DFT results

interstitially C-doped (111) twin boundary in MnP-type NiSi, 0.88 solute atoms per nm² / r²SCAN (remark: not checked against measurements) / segregation energy from the same sort of site in bulk NiSi (negative if bound) (most stable site): -1.70 eV